DFT results

stibnite (Sb2S3) (Pnma) by r2SCAN+rVV10 => magnetization M 0.0 Bohr magnetons per atom
monoclinic PdFeP₆ (C2/m) by r²SCAN => magnetization M 0.0 Bohr magnetons per atom
trigonal MgGe₂As₂S₂ (P3̄m1) by r2SCAN+rVV10 => magnetization M 0.0 Bohr magnetons per atom
tetragonal HfMgCs₂O₄ (I4̄) by r²SCAN => magnetization M 0.0 Bohr magnetons per atom
hexagonal Sn₃Ir₂RhAc₃ (P6̄2m) by r²SCAN => magnetization M 0.0 Bohr magnetons per atom
triclinic Ti₂Nd₂O₇ (P1̄) by r²SCAN (remark: 4f moments left out) => magnetization M 0.0 Bohr magnetons per atom
hexagonal Sc₃CuSiS₇ (P6₃) by r²SCAN => magnetization M 0.0 Bohr magnetons per atom
AgTl3Bi (Amm2) by r²SCAN => magnetization M 0.0 Bohr magnetons per atom
orthorhombic CuZrSi (Pnma) by r2SCAN+rVV10 => magnetization M 0.0 Bohr magnetons per atom
rhombohedral KSCl₆ (R3̄m) by r²SCAN => magnetization M 0.0 Bohr magnetons per atom
rhombohedral MoIn₆O₁₂ (R3̄) by r²SCAN => magnetization M 0.0 Bohr magnetons per atom
CaCu2SnP2 (P-3m1) by r²SCAN => magnetization M 0.0 Bohr magnetons per atom
rhombohedral PtLiH (R3̄m) by r²SCAN => magnetization M 0.0 Bohr magnetons per atom
cubic NaK₃Cl₄ (Pm3̄m) by r²SCAN => magnetization M 0.0 Bohr magnetons per atom
trigonal SrBPO₅ (P3₁21) by r²SCAN => magnetization M 0.0 Bohr magnetons per atom
ScGeB (I41md) by r²SCAN => magnetization M 0.0 Bohr magnetons per atom